* Al₈Rh₂Fe (001) (Immm), slab thickness = 16.0 Å: r2SCAN+rVV10 (remark: not the ground state) total magnetic moment per atom 0.10 μB/atom
* Au₂K₂Cs (100) (Cmc2₁), slab thickness = 10.3 Å: r2SCAN+SOC (remark: doubtful: it includes the strain energy of another functional's geometry) surface energy per unit area 0.22 J/m2
* Al₂Se₃ (I4₁md): TASK computed band gap 4.10 eV [measured: Al2Se3 (defect wurtzite, P63mc): band gap 3.1 eV (300 K)]
* Pt₃TeS₃Se₂ (P3m1), neutral Vac_Te center, relative to the pure elements, supercell of 36 atoms: HSE06+D3(BJ) (remark: doubtful: it includes the strain energy of another functional's geometry) formation energy 2.43 eV
* WTaO₄ (Cm): HSE06+D3(BJ) (remark: doubtful: the average over energy may be far from the value at the Fermi level itself, and can even change the other way) DOS near EF (about ±0.4 eV) 0.217 states/eV per atom
* Sn4Ge4SeSTe6 (P-1): AM05 (remark: doubtful: it includes the strain energy of another functional's geometry) E_form -0.20 eV atom⁻¹
* InZnAuSc (F-43m): HISS+SOC computed band gap 0.00 eV
* Ni₄La₃Si₂ (010) (C2/m), slab thickness = 4.0 Å: r2SCAN+rVV10 WF 2.85 eV
* SnPb₃SSe₃ (P1): HSE06 a 4.302 Å, b 7.473 Å, c 7.485 Å
* CuPt₃Ca₃ (Cmcm), Zn_Cu center, 1 out of 6: SevenNet-0 (machine-learned potential) substitution energy E_sub -0.70 eV
* Ga₂S₂Te (Cc): PBEsol vt (polycrystal) 2.020 km s⁻¹, elastic Debye temperature θD 227.5 K
* LiCaCoH6 (F-43m): PBEsol E_form -0.49 eV atom⁻¹
* Ti2TaNbCo4Al4 (Cm): PET-OMat-S (machine-learned potential) cell volume per atom 14.1 Å^3/atom
* AlB₃N₂P₂ (Cm): r2SCAN+D3(BJ) CBM effective mass 0.77 m₀
* BiLi (110) (P4/mmm), slab thickness = 16.5 Å: PBEsol WF 3.85 eV
* Pd₂MgAs (001) (Pnma), slab thickness = 11.2 Å: r2SCAN mean nearest-neighbour distance 2.538 Å, film thickness measured between the outermost atomic centers 10.09 Å, shortest nearest-neighbor distance 2.422 Å